## Be2Mg2Se3Te in R3m, no. 160, -2% uniaxial strain along [1-100]
r²SCAN results
cell length c: 40.44 Å
mass density: 3.901 g/cm³
average nearest-neighbour interatomic distance: 2.367 Å
shortest bond length from Te to its first coordination sphere: 2.666 Å
longest Te–neighbour distance in the first coordination sphere: 2.742 Å
⟨ε⊥⟩: 0.537 %